First-principles data

Crystal & System & Theory & Remark & O 1s core-level shift excluding final-state screening, relative to the same line of the substrate [eV] \\
\hline
α-cristobalite SiO$_{2}$(101) with 4.9 Q³ silanols/nm² & surface O atom (bonded to Si, and to Sb of the adsorbate; 0.3 Å below the adsorbate-free surface's top heavy atom) beside the adsorbed product of the step O-Sb(OEt)2* + H2O → O-Sb(OH)(OEt)* + EtOH (earlier: Sb(OEt)3 binds at O-H and loses OEt as EtOH), coverage = 0.61/nm2 & r²SCAN ΔSCF on r²SCAN+rVV10 geometries & its lab check passed, but had no case like this; the product may have lower forms & -0.11 \\